At the r²SCAN level, a Zn atom (bonded to 4 O; 2.35 Å from the defect) at an O vacancy holding one H (charge -1; as H on metal; the missing O was bonded to 2 In, 1 Ga and 1 Zn; nearest metals Ga at 2.1 Å, In at 2.1 Å, Zn at 2.5 Å, In at 2.5 Å and In at 3.6 Å) in amorphous InGaZnO_x (In/Ga/Zn molar ratio 3/2/1) (remark: not checked against measurements; a learned potential made the glass; metals trap two of the electrons, and in HSE06 such forms are almost never as stable as charge +1; includes a lasting rearrangement of the glass; without the cell's charged background, about 0.2 eV higher per unit of positive charge; with the core hole its sign may differ) shows an initial-state Zn 1s binding-energy shift (relative to its element's mean in the defect-free film) of 0.39 eV and an initial-state Zn 1s binding-energy shift (relative to the same atom without the defect) of 0.14 eV. At the ωB97M-V//ωB97X-D3(BJ) level, gaseous SePh2 (name: diphenylselenium) shows a change in the cation's energy on relaxing from the neutral's geometry of -0.17 eV. According to LAK on r2SCAN geometries, a Ga atom (bonded to 4 O; 3.91 Å from the defect) at interstitial H (charge -1; as H on metal; nearest metals In at 1.7 Å, Ga at 2.4 Å, Ga at 2.9 Å, In at 2.9 Å and In at 3.2 Å) in amorphous InGaZnO_x (In/Ga/Zn molar ratio 3/1/1) (remark: such values missed their lab check; a learned potential made the glass; usually not the lowest form at this charge) has a quadrupole coupling C_Q of ⁷¹Ga of 19.8 MHz. At the HISS level, O on the N site (ON) in sinoite (disilicon dinitride oxide) (net magnetization 1 μB (q = 0), 0 μB (q = -1), metastable geometry for q = -1) (remark: one charge is never the lowest (negative U); such values missed their lab check) shows an emission width at 0 K (hole capture at charge -1) of 0.72 eV. According to GGA-PBEsol, monoclinic (P21/c) HfO2 with Y on 9.38% of the cation sites and V on 9.38% of the cation sites (stress-free, one quasi-random Hf26Y3V3O64 cell) (remark: not checked against measurements) has a mean optical permittivity of 5.32. According to r²SCAN, an O atom (bonded to 3 In and 1 Ga; 3.91 Å from the defect) at an O vacancy holding one H (charge +1; as H on metal; the missing O was bonded to 3 In and 1 Ga; nearest metals Ga at 2.0 Å, In at 2.1 Å, In at 2.2 Å, In at 2.4 Å and In at 3.6 Å) in amorphous In-Ga oxide (In:Ga = 3:1) (remark: not checked against measurements; a learned potential made the glass; without the cell's charged background, about 0.2 eV higher per unit of positive charge; with the core hole its sign may differ) has an initial-state O 1s binding-energy shift (relative to its element's mean in the defect-free film) of -0.08 eV and an initial-state O 1s binding-energy shift (relative to the same atom without the defect) of 0.10 eV. According to rev-vdW-DF2, SiH(CH3)3 adsorbed on Ru(0001) precovered with 5.9 CH3 per nm² (1.02 nm² cell) (remark: an adsorbed state may be short-lived) has a longest C-Si bond length within the adsorbate of 1.88 Å and a Si-H bond length within the adsorbate of 1.56 Å. At the r²SCAN level, an O atom (bonded to 1 In and 2 Ga; 3.99 Å from the defect) at interstitial H (charge -1; as a hydroxyl; nearest metals Ga at 2.1 Å, Ga at 2.3 Å, In at 2.4 Å, Zn at 2.7 Å and Zn at 3.2 Å) in amorphous In-Ga-Zn oxide (In:Ga:Zn = 2:3:1) (remark: not checked against measurements; a learned potential made the glass; the structure isn't a minimum in HSE06; metals trap two of the electrons, and in HSE06 such forms are almost never as stable as charge +1; without the cell's charged background, about 0.2 eV higher per unit of positive charge; with the core hole its sign may differ) shows an initial-state O 1s binding-energy shift (relative to its element's mean in the defect-free film) of -0.29 eV and an initial-state O 1s binding-energy shift (relative to the same atom without the defect) of 0.01 eV. According to r2SCAN+rVV10, initially bare GaAs(110), after adsorbing 3.0 Cl per nm² (1.35 nm² cell) (remark: a rebuilt layer, which a real surface needn't reach) has a mean Bader charge (added Cl bonded to 1 Ga) of -0.60 e and a mean Cl-Ga bond length (added Cl bonded to 1 Ga) of 2.161 Å. According to optB88-vdW on rev-vdW-DF2 geometries, an ordered monolayer of the phosphonic acid C18H39O3P (R-PO(OH)2 → RPO3H* + ½ H2, R = octadecyl) on adsorbate-free Ti(0001) surface (surface density 4.49 molecules per nm², 1 in each cell) (remark: this kind of calculation missed its lab check; r2SCAN+rVV10's magnetism here may be an artefact; such changes were mostly too negative; noisy by about 0.05 eV; without spin, though the layer may be magnetic) has a change in work function on coating of -2.09 eV. At the RPBE//r2SCAN+rVV10 level, the reaction Al(CH3COO)* + F* + CH3COOH(g) → Al(CH3COO)2* + HF(g) at a top Al atom (originally bonded to 6 F) on α-AlF3(01-12) at its sixfold site (1.92 nm² cell) (remark: not checked against measurements; a state may be metastable) shows a reaction energy of the ligand's uptake of 0.45 eV. According to r²SCAN, an In atom (bonded to 5 O and 1 H; to 6 O without the defect; 2.25 Å from the defect) at an O vacancy holding one H (charge +1; as H on metal; the missing O was bonded to 2 In and 2 Ga; nearest metals Ga at 1.9 Å, In at 2.1 Å, In at 2.3 Å, Ga at 2.5 Å and Ga at 3.7 Å) in amorphous oxide of In and Ga in the atomic ratio 1:2 (remark: not checked against measurements; a learned potential made the glass; the structure isn't a minimum in HSE06; without the cell's charged background, about 0.2 eV higher per unit of positive charge; with the core hole its sign may differ) has an initial-state In 1s binding-energy shift (relative to its element's mean in the defect-free film) of 0.12 eV and an initial-state In 1s binding-energy shift (relative to the same atom without the defect) of 0.39 eV. According to LAK on r2SCAN geometries, an O atom (bonded to 2 In and 1 Zn; to 3 In and 1 Zn without the defect; 2.78 Å from the defect) at an O vacancy with one H 3.4 Å away (charge -1; as H on metal; the missing O was bonded to 3 In and 1 Zn; the metals nearest to the vacant site are Ga at 1.6 Å, In at 1.7 Å, In at 2.4 Å, Zn at 3.0 Å and In at 3.6 Å) in amorphous InGaZnO_x (In/Ga/Zn molar ratio 2/1/1) (remark: such values missed their lab check; a learned potential made the glass; metals trap two of the electrons, and in HSE06 such forms are almost never as stable as charge +1) has a quadrupole coupling C_Q of ¹⁷O of 4.40 MHz. At the ωB97X-D3(BJ) level, gaseous CH3SiCl(CH3)SiF2CH3 shows a dipole moment of 1.73 D. According to B3LYP-D4/C-PCM, HBr-mediated In–Sb bond scission in the InSb model cluster In(OH)₂(H₂O)-SbH₂ in water (extra explicit H2O: 3, etchant: 1 mol/L, preassociated, pathway: metal binds incoming ligand first) (remark: this method missed its lab check; the metal has fewer neighbors than in many solids, so may react far more easily than its film; the metal may hold too few waters; ωB97M-V's barriers on metals are below measured ones) has a Gibbs energy rise at 25 °C (between the two points that set ωB97M-V's barrier) of 136.1 kJ/mol. At the rev-vdW-DF2 on r2SCAN+rVV10 geometries level, individual Sr atom on a free-standing 1H-MoTe₂ membrane with a single-atom Mo vacancy (remark: not checked against measurements; a trap on the path costs more to leave; leaving the opening costs more) shows a barrier to pass through the sheet from where it lands of 1.25 eV. According to rev-vdW-DF2, S in a subsurface interstitial site of stepped Ir(211) (S: 1.4 at./nm², strongest-binding site ≤ 2.15 Å deep) (remark: a host atom moved far off its site) has a vibrational frequency of S in the fixed host (lowest of three modes) of 262 cm⁻¹, a vibrational frequency of S in the fixed host (middle of three modes) of 396 cm⁻¹ and a vibrational frequency of S in the fixed host (highest of three modes) of 398 cm⁻¹. According to harmonic transition-state theory on rev-vdW-DF2, the reaction RuCl2(CO)2* → RuCl2(CO)* + CO* on Al/Ru-terminated RuAl(110) (remark: this method missed its lab check on barriers; an earlier saddle may be higher) has a log10 of the forward rate constant in s⁻¹ (200 °C) of 9.7, a log10 of the forward rate constant in s⁻¹ (300 °C) of 10.3, a log10 of the forward rate constant in s⁻¹ (400 °C) of 10.7 and a log10 of the backward rate constant in s⁻¹ (300 °C, per site at unit coverages) of 9.3. According to r2SCAN+rVV10 on rescaled rev-vdW-DF2 geometries, near-surface Si migration away from the bulk at stepped Mo(321) (silicon at 1.8 atoms/nm², subsurface-to-surface, from the lowest-energy site 2.15–4.3 Å deep to the lowest-energy surface site) (remark: not checked against measurements; metastable, as a structure with a displaced host atom lies over 1 eV lower; a whole plane shifted sideways, so it may depend on the slab's size; a lower route may have been missed; the saddle leads to a state with a displaced host atom; not the effective barrier, as the route passes a lower minimum that would trap the atom) has an energy of the saddle point relative to the starting site (without zero-point energy) of 0.08 eV. At the HSE level, a defect pair of C substituting for O and Ta substituting for Hf (CO–TaHf) in polar orthorhombic hafnium oxide [Pca2₁] (charge 0, spin 1/2, on the O site with 3 Hf at a mean 2.10 Å, about C1 symmetry, nucleus: O with 4 Hf at 2.13 to 2.25 Å, 2.83 Å from the atom with the most spin) (remark: this charge is never the stable one; the electron may be partly the host's own) shows an isotropic ¹⁷O hyperfine coupling a of -10.9 MHz, an axial ¹⁷O hyperfine coupling b (A∥ = a + 2b) of -3.49 MHz, a quadrupole coupling eQVzz/h of ¹⁷O of -1.29 MHz, a field-gradient asymmetry η of 0.58, a net spin on the atom (in its Voronoi cell) of 0.025 electrons and a net s spin on the atom (in its PAW sphere) of 0.001 electrons. At the ωB97M-V//ωB97X-D3(BJ) level, the reactant complex (RC) for the insertion reaction AlH(CH₃)₂ + SiHCl → Al(SiH₂Cl)(CH₃)₂ in the gas phase (total electron spin 0) (remark: not checked against measurements) shows an enthalpy at 298 K relative to the separated reactants of -103.9 kJ/mol. At the r²SCAN level, the recoil ejection of Cl from the surface of Cl-modified Al(111) (10.9 Cl nm⁻² added to the bare surface) (Cl knocked outward at 0° to the surface normal, no atom higher, 1 Cl-Al bond to the substrate, 0.83 nm² supercell at 0 K) (remark: this method missed its lab check on differences between elements' cohesive energies) shows a frozen-atom removal energy (to take neutral Cl far away with every atom frozen) of 4.99 eV. According to r²SCAN, Nb on Zr's site next to Si on Zr's site in monoclinic ZrO2 [P21/c] (charge 0, C1 symmetry, atom: the defect's Si, with 4 O as neighbours) has a single-atom (Einstein) wavenumber (stiffest axis, with all other atoms held) of 636 cm-1, a single-atom (Einstein) wavenumber (middle axis, with all other atoms held) of 609 cm-1 and a single-atom (Einstein) wavenumber (softest axis, with all other atoms held) of 502 cm-1. According to r2SCAN+rVV10, 2H-MoTe2 (P63/mmc) with Sb on 6.25% of the Te sites (1.6×10²¹ cm⁻³) (bulk layered crystal, periodic array of neutral dopants, at the undoped r2SCAN+rVV10 lattice, site symmetry 3m) (remark: not checked against measurements) has a mean nearest-neighbor distance of Sb of 2.736 Å, a displacement of Sb from the lattice site of 0.11 Å and a mean nearest-neighbor distance of the replaced atom in the undoped host of 2.722 Å.